formula; symmetry; theory; result
hexagonal Gd₆FeBi₂; P6̄2m; r2SCAN+rVV10; "Gd 5d PDOS at EF (states/eV/Gd atom) 0.59; Gd 4f PDOS at EF (states/eV/Gd atom) 0.014; Fe 3d PDOS at EF (states/eV/Fe atom) 1.16; Bi 6s PDOS at EF (states/eV/Bi atom) 0.007; Bi 6p PDOS at EF (states/eV/Bi atom) 0.12"
Au10In3; P63/m; r²SCAN; "Au 5d PDOS at EF (states/eV/Au atom) 0.091; In 5s PDOS at EF (states/eV/In atom) 0.14; In 5p PDOS at EF (states/eV/In atom) 0.38"
PbCl3; Pmmn; r2SCAN+rVV10; "Pb 6s PDOS at EF (states/eV/Pb atom) 0.002; Pb 6p PDOS at EF (states/eV/Pb atom) 0.004; Cl 3p PDOS at EF (states/eV/Cl atom) 0.14"
tetragonal BaPdZnGa₂; I4̄m2; r²SCAN; "Ba 5d PDOS at EF (states/eV/Ba atom) 0.47; Pd 4d PDOS at EF (states/eV/Pd atom) 0.24; Zn 3d PDOS at EF (states/eV/Zn atom) 0.014; Ga 4s PDOS at EF (states/eV/Ga atom) 0.056; Ga 4p PDOS at EF (states/eV/Ga atom) 0.48"
tetragonal ZrVSi; P4/nmm; r²SCAN; "Zr 4d PDOS at EF (states/eV/Zr atom) 0.46; V 3d PDOS at EF (states/eV/V atom) 0.72; Si 3p PDOS at EF (states/eV/Si atom) 0.057"
orthorhombic LaFe₂C₃; Cmcm; r²SCAN; "La 5d PDOS at EF (states/eV/La atom) 0.070; La 4f PDOS at EF (states/eV/La atom) 0.017; Fe 3d PDOS at EF (states/eV/Fe atom) 0.12; C 2p PDOS at EF (states/eV/C atom) 0.038"
orthorhombic ErVB₄; Pbam; r²SCAN; "Er 5d PDOS at EF (states/eV/Er atom) 0.18; V 3d PDOS at EF (states/eV/V atom) 0.56; B 2p PDOS at EF (states/eV/B atom) 0.050"
monoclinic La₆AsSe₂S₃; C2/m; r2SCAN+rVV10; "La 5d PDOS at EF (states/eV/La atom) 0.70; La 4f PDOS at EF (states/eV/La atom) 0.16; As 4s PDOS at EF (states/eV/As atom) 0.001; As 4p PDOS at EF (states/eV/As atom) 0.11; Se 4p PDOS at EF (states/eV/Se atom) 0.063; S 3p PDOS at EF (states/eV/S atom) 0.049"